First-principles data

amorphous InGaZnO_x (In/Ga/Zn molar ratio 4/1/1), O atom (bonded to 1 In and 2 Zn; 3.66 Å from the defect) at an O vacancy holding one H (charge +1; as H on metal; the missing O was bonded to 2 In, 1 Ga and 1 Zn; nearest metals Ga at 1.9 Å, In at 2.3 Å, Zn at 2.5 Å, In at 2.7 Å and In at 3.9 Å)
functional: r2SCAN
remark: not checked against measurements; a learned potential made the glass; without the cell's charged background, about 0.2 eV higher per unit of positive charge; with the core hole its sign may differ
initial-state O 1s binding-energy shift (relative to its element's mean in the defect-free film): -0.50 eV
initial-state O 1s binding-energy shift (relative to the same atom without the defect): 0.24 eV

P diffusion along the coincidence interface of Cu(111) with bcc Ta(110), matched at 14:10 surface cells, rotated by 10.2°, Ta strained by 3.1% and -2.7%
functional: r2SCAN
remark: this method missed its lab check; an idealized interface
migration barrier of the pair of substitutional P and a vacancy on Cu sites (along [-101]): 1.22 eV
migration barrier of the pair of substitutional P and a vacancy on Cu sites (along [1-21]): 1.22 eV
migration barrier of the P interstitial or interstitialcy (along [-101]): 1.71 eV
migration barrier of the P interstitial or interstitialcy (along [1-21]): 1.71 eV

initially adsorbate-free p(2×2) buckled-dimer Si0.5Ge0.5(100), bearing 3.3 adsorbed H atoms per nm², reaction H(g) → H(surface), 1.23 nm² cell
functional: r²SCAN+rVV10
remark: this method missed its lab check on metals; one random arrangement of the alloy
mean reaction energy (from zero up to this coverage): -3.16 eV

reconstructed F-terminated a-Al2O3 surface, recoil ejection of O from the surface, kick along the outward normal to the O atom, which has 2 O-Al bonds to the surface and lies 2.28 Å below the highest atom, 1.11 nm² cell at 0 K
functional: HSE06 on r²SCAN geometries
remark: not checked against measurements; a learned potential made the glass
frozen-atom removal energy (to take neutral O far away with every atom frozen): 8.83 eV

CH4 on the Al/Co-terminated (110) surface of CoAl at an initial Al(CH3) coverage of 6.6 nm⁻², 0.91 nm² cell
functional: RPBE//rev-vdW-DF2
remark: the same calculation in rev-vdW-DF2 missed its lab check on clean surfaces
adsorption energy (negative if bound): 0.04 eV
change in adsorption energy from the clean surface (positive if weaker): -0.01 eV

H2 adsorbed on Si-terminated PtSi(011) (axes b < a < c) precovered with 5.1 CH3 per nm², 1.58 nm² cell
functional: r²SCAN+rVV10//rev-vdW-DF2
remark: the same calculation in rev-vdW-DF2 missed its lab check on clean surfaces; an adsorbed state may be short-lived
change in adsorption energy from the clean surface (positive if weaker): 0.01 eV

bare (100)-oriented germanium surface with asymmetric dimers in a primitive (2×2) pattern, C atom (in C2H6N; bonded to 3 H and N; one of 2 alike) of the adsorbed product of the step Zr(NMe2)4 → Zr(NMe2)3* + NMe2*, coverage 0.78 per nm²
functional: r²SCAN+rVV10
remark: the product may have lower forms
shortest bond length C-H: 1.09 Å
longest bond length C-H: 1.11 Å
bond length C-N: 1.45 Å
height above the adsorbate-free surface's top heavy atom: 1.4 Å

a-Al2O3 on (-201)-oriented β-Ga2O3, O atom (bonded to 2 Al at 1.83 to 1.85 Å and 1 Ga at 2.02 Å; 4.4 Å from the defect's centre; 1.0 Å into the amorphous Al2O3 from the interface) at an O vacancy (charge +2; 0.8 Å into the β-Ga2O3 from the interface) in a stack
functional: r²SCAN ΔSCF on HSE06 geometries
remark: atoms' shifts narrowly missed their lab check; one small model of the interface; the glass has partly ordered; includes a wider rearrangement of the stack
core-level O 1s binding-energy shift (relative to the same atom without the defect): 1.12 eV

(0001) surface of AlN with three fluorine atoms for every four outermost aluminum atoms, C atom (bonded to 3 H and C; C-C 1.57 Å) of intact adsorbed ZnEt2, coverage 1.00 per nm²
functional: r²SCAN ΔSCF on r²SCAN+rVV10 geometries
remark: not checked against measurements; the slab has an unscreened polarization field; at best metastable, as a reacted form is lower; a bond of the surface opens
core-level C 1s binding-energy shift (relative to C bonded to 3 H and C in gaseous ZnEt2): 0.73 eV
initial-state part of the C 1s shift (relative to C bonded to 3 H and C in gaseous ZnEt2): 2.01 eV
final-state (screening) part of the C 1s shift (relative to C bonded to 3 H and C in gaseous ZnEt2): -1.28 eV

Ni vacancy transport along the (101) twin in MnP-structured NiSi
functional: r2SCAN
remark: not checked against measurements
segregation energy from the same defect in bulk NiSi (negative if bound): -0.26 eV

monoclinic Ga2O3, oxygen–hafnium defect pair (O_{i}–Hf_{Ga}), in its lowest form at each charge
functional: HSE06
remark: the pair may not be bound; the supercell may bias an open shell's anisotropy; not checked against measurements
transition level above the valence band top at a hydrostatic volume change of -1.5% (+2/+1): 0.883 eV
transition level above the valence band top at a hydrostatic volume change of +1.5% (+2/+1): 0.913 eV
transition level above the valence band top at -2% biaxial strain in the (001) plane (+2/+1): 0.818 eV
transition level above the valence band top at +2% biaxial strain in the (001) plane (+2/+1): 0.879 eV
transition level above the valence band top at -1% strain under uniaxial stress along [100] (+2/+1): 0.903 eV
transition level above the valence band top at +1% strain under uniaxial stress along [100] (+2/+1): 0.890 eV

the reaction Al(CH3)2Cl* → Al(CH3)2* + Cl* on Al-terminated θ-CuAl2(001) precovered with 2.2 hfac per nm², 1.83 nm² cell, hfac: hexafluoroacetylacetonate
functional: r²SCAN+rVV10//rev-vdW-DF2
remark: the same calculation in rev-vdW-DF2 missed its lab check on clean surfaces' barriers; the layer has a lower arrangement that the search missed; the surface itself rearranges; counts from the reactant's rearranged layer; the top may be too high, as its layer is in a higher form than the reactant's; the search may have missed a lower arrangement of the layer; it binds differently on the clean surface; the clean surface's cell may differ in width
energy of the transition state less that on the clean surface, both relative to the gas: 0.21 eV

cubic Y2O3, zirconium–calcium defect pair (ZrY–CaY), charge +1, spin 1/2, on the Y site with 6 O at a mean 2.28 Å and the Y site with 6 O at a mean 2.28 Å, about C1 symmetry, nucleus: Zr with 6 O at 2.07 to 2.22 Å, part of the defect, 5.59 Å from the atom with the most spin
functional: HSE06
quadrupole coupling eQVzz/h of ⁹¹Zr: 26.3 MHz
field-gradient asymmetry η: 0.51
net spin on the atom (in its Voronoi cell): 0.000 electrons

dangling bond on a Si atom back-bonded to three Si, near the interface between SiO2 and Si-strained Si0.75Ge0.25(001), 0.8 Å into the Si0.75Ge0.25 from interface 2, total charge 0, reaction: Si• + H2 → Si-H + H
functional: RPBE
remark: one path at one site in one model; an end point may not be fully relaxed; the same calculation in HSE06 missed its lab check
reaction energy from separated reactants to separated products: 1.41 eV

anatase (TiO2), bismuth at the titanium position (BiTi), net spin 1 μB at charge 0 and 0 μB at charge -1
functional: DD-r²SCAN
remark: one charge is never the lowest (negative U); the host also self-traps holes; such values missed their lab check
emission width at 0 K (hole capture at charge -1): 0.55 eV

wurtzite InN, yttrium at the indium position (YIn), neutral, averaged over directions
functional: HSE06 (partly with r²SCAN force constants) + T-matrix and Boltzmann transport
remark: the same calculation in r2SCAN missed its lab check
threshold defect concentration (lowering the lattice thermal conductivity at 300 K by 10%): 2.4e+19 cm⁻³
threshold defect concentration (lowering the lattice thermal conductivity at 300 K by 50%): 3.7e+20 cm⁻³